Calculated properties

Q: What does r2SCAN+rVV10 give for the reaction P=O + HF → P(F)-OH of one molecule with one P=O bond in phosphosilicate glass with one P to eight Si (modelled as Si32P4O74) (at one 1.45 Å bond picked for a low transition state, with the attacked P bonded to 4 O, and the double bond's O to 1 P, with the molecule beside it, before it reacts) (remark: the glass is a bond-switching model)?
A: The Bader charge on the attacked P atom is 3.80 e, the Bader net atomic charge q(O) of the double-bond oxygen is -1.46 e, the Bader charge q of the F from the incoming molecule is -0.82 e and the q_Bader(transferred H) is 0.74 e.